- reaction Zr(MeCp)* → Zr(cyclo[C(CH2)CHCHCHCH])* + H* on Si-terminated ZrSi2(021) (axes c < a < b): harmonic transition-state theory on optB88-vdW//rev-vdW-DF2 (remark: the same calculation in rev-vdW-DF2 missed its lab check on barriers; the barrier may be too low, as DFT didn't follow the whole path) 200 °C forward rate constant, log10(k/s⁻¹) 0.7, 300 °C forward rate constant, log10(k/s⁻¹) 2.8, 400 °C forward rate constant, log10(k/s⁻¹) 4.3, log10 k_b (s⁻¹ per site, unit coverages) at 300 °C 2.4